Simulation summary

Task: estimate the BEEF-vdW result for Ca$_{2}$Ti$_{3}$O$_{8}$(110) [C2/m, monoclinic] (d$_{slab}$ = 15.7 Å) (remark: doubtful: it includes the strain energy of another functional's geometry).
Answer: E$_{surf}$ 0.81 J m-2